DFT results

1. Ca₂AsI (R3̄m, no. 166): r²SCAN's bands fitted to HSE06's (with spin-orbit coupling) energy gap Eg of the band structure used, at the HSE06+SOC level 2.15 eV
2. ordered GaTe₀.₂₅Se₀.₇₅ (P6₃mc, no. 186): r²SCAN's bands fitted to HSE06's (with spin-orbit coupling) energy gap Eg of the band structure used, at the HSE06+SOC level 1.19 eV
3. LiCd2InTe4 (I-42m): r²SCAN's bands fitted to HSE06's (with spin-orbit coupling) energy gap Eg of the band structure used, at the HSE06+SOC level 1.85 eV
4. Bi3InSe6 (R3m): r²SCAN's bands fitted to HSE06's (with spin-orbit coupling) energy gap Eg of the band structure used, at the HSE06+SOC level 0.07 eV
5. AsSe₂ (P2₁, no. 4), temperature: 600, bands: hse06, carriers: holes, doping: 19: r²SCAN's bands fitted to HSE06's (with spin-orbit coupling) energy gap Eg of the band structure used, at the HSE06+SOC level 0.97 eV
6. Cd₃Te₂S (Cmc2₁, no. 36), temperature: 900, bands: hse06, carriers: electrons, doping: 19: r²SCAN's bands fitted to HSE06's (with spin-orbit coupling) energy gap Eg of the band structure used, at the HSE06+SOC level 1.54 eV
7. InScS₃ (Fddd, no. 70), temperature: 600, bands: hse06, carriers: holes, doping: 19: r²SCAN's bands fitted to HSE06's (with spin-orbit coupling) energy gap Eg of the band structure used, at the HSE06+SOC level 2.35 eV
8. silver indium telluride (I4̄2d, no. 122): r²SCAN's bands fitted to HSE06's (with spin-orbit coupling) energy gap Eg of the band structure used, at the HSE06+SOC level 0.78 eV
9. Ag2MgGeTe4 (I-42m): r²SCAN's bands fitted to HSE06's (with spin-orbit coupling) energy gap Eg of the band structure used, at the HSE06+SOC level 0.57 eV
10. HfTeSe4 (P2/m): r²SCAN's bands fitted to HSE06's (with spin-orbit coupling) energy gap Eg of the band structure used, at the HSE06+SOC level 1.08 eV
11. ZnCd₂MgTe₄ (I4̄, no. 82): r²SCAN's bands fitted to HSE06's (with spin-orbit coupling) energy gap Eg of the band structure used, at the HSE06+SOC level 1.86 eV
12. zinc silicate phase III: r²SCAN's bands fitted to HSE06's (with spin-orbit coupling) energy gap Eg of the band structure used, at the HSE06+SOC level 4.66 eV
13. SrLi₂SiTe₄ (I4̄2m, no. 121): r²SCAN's bands fitted to HSE06's (with spin-orbit coupling) energy gap Eg of the band structure used, at the HSE06+SOC level 1.24 eV
14. α-Al2O3 (R-3c): r²SCAN's bands fitted to HSE06's (with spin-orbit coupling) energy gap Eg of the band structure used, at the HSE06+SOC level 8.15 eV
15. SnGe4Te4Se (R3m): r²SCAN's bands fitted to HSE06's (with spin-orbit coupling) energy gap Eg of the band structure used, at the HSE06+SOC level 0.53 eV
16. ordered Ga₀.₈₇₅Al₀.₁₂₅As (F4̄3m, no. 216): r²SCAN's bands fitted to HSE06's (with spin-orbit coupling) energy gap Eg of the band structure used, at the HSE06+SOC level 1.36 eV